First-principles data

Li10Fe9O19 in P-1 by r2SCAN+U → atomic volume 9 Å³/atom